Computed values

r²SCAN+rVV10 predicts that initially clean rutile SnO$_2$(110) with 4.7 adsorbed HBr molecules per nm² (1.29 nm² cell) (remark: from a provisional projection; sensitive to the slab's thickness) has a mean ICOHP in the starting surface of the oxygen–tin back bonds that remain intact, surface O subsequently bonded to 1 added H of -6.07 eV and a post-modification mean ICOHP of surviving back bonds to Sn at surface O bonded to 1 added H of -4.19 eV.